DFT results

Within PBEsol with a finer k-mesh on r2SCAN+rVV10 geometries, a shorted FeCAP made of (001)-oriented Pca21 Hf0.5Zr0.5O2 and (111)-oriented, nitrogen-terminated TiN electrodes (8 cation planes thick, ordered alloy, rock-salt TiN strained to fit the film, abrupt single-domain model, polarization counted from cubic fluorite, with 1/2 H added for each outermost cation at its top interface, at the bottom electrode) (remark: the same calculation in r2SCAN+rVV10 missed its lab check; an electrode reconstructed; includes any change in the interface's bonding) is found to have a change in electron barrier height on polarisation reversal (pointing away from the electrode minus towards it) of -1.60 eV.
Within HSE06 on r2SCAN geometries, an O atom (bonded to 2 In and 2 Ga; to 1 In and 2 Ga without the defect; 3.64 Å from the defect) at interstitial H (charge -1; as a hydroxyl; nearest metals Ga at 2.4 Å, In at 2.7 Å, In at 2.8 Å, Ga at 2.8 Å and In at 3.0 Å) in amorphous In-Ga oxide (In:Ga = 2:1) (remark: such values missed their lab check; a learned potential made the glass; it may ionize in a larger cell; metals trap two of the electrons, and in HSE06 such forms are almost never as stable as charge +1) is found to have a ¹⁷O QCC (C_Q) of 3.81 MHz.